Simulation summary

formula & space group & case & theory & remark & ionization potential [eV] & measured \\
\hline
monoclinic Mo1 S6 W2 & No. 8 & 2D sheet, 3-layer slab & HSE06@PBE & doubtful & 5.49 & - \\
InGa2P3 & Cmc21 & (110) surface, 7.8 Å film & PBEsol+D3 & - & 5.40 & - \\
tetragonal silver gallium disulfide & - & (110) surface, 8.2 Å thin film & GGA-PBE & - & 5.96 & - \\
tetragonal O6 Sn1 Sr2 Ti1 & No. 87 & (100) surface, 5.6 Å thin film & GGA-PBEsol & - & 5.52 & - \\
germanium(II) selenide & - & 2D sheet & revPBE & - & 4.13 & - \\
trigonal Cd4 S3 Se1 & No. 156 & (11$\bar{2}$0) surface, 6.4 Å thin film & GGA-PBE & - & 6.00 & - \\
4H-gallium monoselenide & - & 2D sheet, number of layers: 1 & PBE+D3(BJ) & - & 5.83 & GaSe (phase not stated): ionisation energy = 5.4 eV \\
monoclinic Cd1 Hg2 Mg2 S2 Te3 & No. 8 & (010) surface, 8.7 Å thin film & GGA-PBE & - & 5.57 & - \\
Ga2AlAs3 & Imm2 & (010) surface, 12.1 Å film & r²SCAN+D4 & - & 5.36 & - \\
tetragonal C1 O2 Si2 & No. 119 & 2D sheet, number of layers: 1 & HSE06@PBE & - & 7.92 & - \\
rhombohedral Al1 As1 Ga1 Sb1 & No. 160 & (11$\bar{2}$0) surface, 8.4 Å thin film & LDA & - & 5.01 & - \\
rhombohedral diantimony tritelluride & No. 166 & 2D sheet, 3-layer slab & LDA & - & 4.82 & - \\
zinc-blende magnesium selenide & No. 216 & (110) surface, 8.4 Å thin film & HSE06@PBE & - & 6.87 & - \\
h-MgO & P63/mmc & (10-10) surface, 18.1 Å film & LAK & - & 5.60 & MgO (Fm-3m): ionisation energy = 6.7 eV (MIES) \\
trigonal I1 Si2 Y3 & No. 164 & (11$\bar{2}$0) surface, 4.1 Å thin film & GGA-PBEsol & - & 3.75 & - \\
trigonal Hg2 Mg1 S2 Se1 & No. 156 & (11$\bar{2}$0) surface, 8.5 Å thin film & HSE06@PBE & - & 6.47 & - \\
rhombohedral Sb2 Sn1 Te4 & No. 166 & 2D sheet, 2-layer slab & rVV10 & - & 4.91 & - \\
tetragonal Si5 Sn1 & No. 119 & (100) surface, H-passivated thin film, t = 7.9 Å & LDA & - & 4.54 & - \\
wurtzite aluminium nitride & - & (10$\bar{1}$0) surface, 5.4 Å thin film & GGA-PBE & - & 5.69 & AlN (P63mc): ionisation energy = 9.5 eV (air-exposed epitaxial film, unchanged after sputter and anneal, synchrotron ARUPS) \\
orthorhombic dicesium telluride & No. 62 & (010) surface, 8.6 Å thin film & GGA-PBEsol & - & 3.15 & Cs2Te (Pnma): ionisation energy = 3.5 eV (photoemission threshold) \\
3R-MoSSe & R3m & sheet, 3 layers & r²SCAN+rVV10 & doubtful & 4.17 & - \\
zinc-blende indium mononitride & - & (110) surface, 14.3 Å thin film & GGA-PBE & - & 5.17 & - \\
rhombohedral Hg1 S1 Se1 Zn1 & No. 160 & (11$\bar{2}$0) surface, 6.2 Å thin film & GGA-PBE & - & 5.72 & - \\
rock-salt NaBr & Fm-3m & (110) surface, 4.2 Å film & GGA-PBEsol & - & 6.20 & - \\
HfO2 & Pca21 & (100) surface, 7.8 Å film & GGA-PBEsol & - & 7.24 & - \\
monoclinic Al3 As1 P1 Sb1 & No. 8 & (010) surface, 4.1 Å thin film & HSE06@PBE & - & 5.97 & - \\
trigonal Ga2 S1 Se1 & No. 156 & 2D sheet, 3-layer slab & HSE06@PBE & doubtful & 6.07 & - \\
orthorhombic C1 Li1 & No. 71 & (100) surface, 10.9 Å thin film & r²SCAN & - & 6.27 & - \\
tetragonal Al1 In4 P5 & No. 82 & (100) surface, 9.3 Å thin film & GGA-PBE & - & 4.39 & - \\
trigonal Al1 As1 Ga2 Sb2 & No. 156 & (11$\bar{2}$0) surface, 6.4 Å thin film & GGA-PBE & - & 4.75 & - \\
Br2 Mo1 P2 W1 & - & 2D sheet & GGA-PBE & doubtful & 3.35 & - \\
trigonal S1 Se1 Zr1 & No. 164 & 2D sheet, 2-layer slab & rev-vdW-DF2 & - & 6.07 & - \\